{"compound": "KNbS2", "space_group": "P63/mmc", "method": "the Wannier-Mott model (on r2SCAN's masses and permittivity)", "remark": "by the Wannier-Mott model", "theoretical exciton binding energy included in the optical gap [eV]": 0.05}
{"compound": "InBr", "space_group": "Cmcm", "method": "the Wannier-Mott model (on r2SCAN's masses and permittivity)", "theoretical exciton binding energy included in the optical gap [eV]": 0.03}
{"compound": "La2SeS2", "space_group": "P-3m1", "method": "G0W0 with the Bethe-Salpeter equation (from r2SCAN)", "theoretical exciton binding energy included in the optical gap [eV]": 0.16}
{"compound": "BaZrN2", "space_group": "P4/nmm", "method": "the Wannier-Mott model (on r2SCAN's masses and permittivity)", "theoretical exciton binding energy included in the optical gap [eV]": 0.06}